{"formula": "Ba2PdZn6Al", "sg": "R-3m", "xc": "DFT-r2SCAN", "per-atom electron population of the occupied Ba(5p) states": 6.0, "barium 5p band centre (filled states only, Fermi level at zero) [eV]": -14.04, "per-atom electron population of the occupied Pd(4d) states": 9.6, "palladium 4d band centre (filled states only, Fermi level at zero) [eV]": -3.46, "per-atom electron population of the occupied Zn(3d) states": 10, "zinc 3d band centre (filled states only, Fermi level at zero) [eV]": -7.47}
{"formula": "GdPtF7", "sg": "P21/c", "xc": "r2SCAN shifted to the HSE06 gap", "static index of refraction (electronic only)": 1.64, "high-frequency relative permittivity": 2.67, "n(589 nm)": 1.65, "optical birefringence (λ → ∞)": 0.013, "birefringence Δn at 589 nm": 0.014, "Abbe number (ν_d)": 47}
{"formula": "K2PtBr6", "sg": "C2/m", "xc": "r2SCAN+rVV10", "computed E_g^dir (with SOC) [eV]": 1.43}
{"formula": "Ti6C4Bi", "sg": "Cmcm", "xc": "DFT-r2SCAN", "per-atom electron population of the occupied Bi(6p) states": 3.7, "bismuth 6p band centre (filled states only, Fermi level at zero) [eV]": -3.99}
{"formula": "YRu3Ga2", "sg": "P6/mmm", "xc": "DFT-r2SCAN", "magnetic moment on the yttrium atom [Bohr magnetons]": -0.11, "magnetic moment on the ruthenium atom [Bohr magnetons]": 0.90}
{"formula": "FeRuPtAl", "sg": "F-43m", "xc": "r2SCAN + spin-orbit coupling", "spin contribution to the magnetization [T]": 0.97}
{"formula": "Zr2InB2", "sg": "Cmmm", "xc": "DFT-r2SCAN", "Zr 4d PDOS at E_F (states/eV/Zr atom)": 0.58, "In 5s PDOS at E_F (states/eV/In atom)": 0.051, "In 5p PDOS at E_F (states/eV/In atom)": 0.20, "B 2p PDOS at E_F (states/eV/B atom)": 0.095}
{"formula": "Ba3SrIr2O9", "sg": "P-3m1", "xc": "DFT-r2SCAN", "Ir–O nearest-neighbor distance [angstrom]": 1.91, "Sr–O nearest-neighbor distance [angstrom]": 2.35, "Ba–O nearest-neighbor distance [angstrom]": 2.90}